{"formula": "MgLa3Fe", "sg": "Pm-3m", "xc": "r2SCAN", "volume [Å³ per atom]": 30.4}